* GaInScLu$_2$N$_5$ [Imm2]: r2SCAN meta-GGA (remark: doubtful: the cell and its end members may not have kept one structure) mixing enthalpy with respect to Imm2 Sc$_3$InGaN$_5$ and Imm2 Lu$_3$InGaN$_5$ 8.623 meV atom⁻¹